DFT results

Q: What does HSE12s give for L12 TiPd3 [Pm-3m]?
A: The density of states within about 0.2 eV of the Fermi level is 0.240 states/eV per atom and the mean Fermi velocity is 5.681 10⁵ m/s.